PBEsol at r²SCAN's lattice run on monoclinic ZrO2, C dopant on an O site neighboring a Mg dopant on a Zr site, C1-symmetric defect at the 3-fold O site, q = +2 finished: interatomic distance d_C–O from the defect C, averaged over 2 adjacent O atoms = 1.325 angstrom
PBEsol at r²SCAN's lattice run on bixbyite In2O3, C dopant on an O site, C1 geometry, q = +2 finished: interatomic distance d_C–O from the defect C, averaged over 2 adjacent O atoms = 1.289 angstrom
DFT-r2SCAN run on baddeleyite-type HfO2, C dopant on an O site, C1-symmetric defect at the 3-fold O site, q = +3 finished: interatomic distance d_C–O from the defect C, averaged over 2 adjacent O atoms = 1.402 angstrom, total spin moment m_spin = 1 Bohr magnetons
PBEsol at r²SCAN's lattice run on α-quartz SiO2 [P3221], C on Si's site next to a vacancy of O, charge -2, C1 symmetry (remark: the structure may be metastable in r2SCAN) finished: interatomic distance d_C–O from the defect C, averaged over 2 adjacent O atoms = 1.424 angstrom
DFT-r2SCAN run on α-Al2O3, C dopant on an O site neighboring a Ga dopant on an Al site, C1 geometry, q = +2 finished: interatomic distance d_C–O from the defect C, averaged over 2 adjacent O atoms = 1.536 angstrom, total spin moment m_spin = 0 Bohr magnetons
RPBE at r²SCAN's lattice run on ordered Hf0.5Zr0.5O2 [Pc, No. 7], C dopant on an O site, polar ortho. phase, Hf and Zr (001) planes stacked alternately, O site of coordination number 4, net charge +2, C1 defect symmetry finished: interatomic distance d_C–O from the defect C, averaged over 2 adjacent O atoms = 1.490 angstrom